Simulation summary

According to r²SCAN, LaAgAl$_3$ in Cmcm, #63 has an absorption cross section per unit volume of a small sphere in water from 400 to 700 nm of 14 μm²/μm³ and an absorption cross section per unit volume of a small sphere in water from 700 to 1350 nm of 5.0 μm²/μm³. According to r²SCAN, Mg$_4$Ag$_{15}$Ga in P4/mmm, #123 has an absorption cross section per unit volume of a small sphere in water from 400 to 700 nm of 28 μm²/μm³ and an absorption cross section per unit volume of a small sphere in water from 700 to 1350 nm of 0.70 μm²/μm³.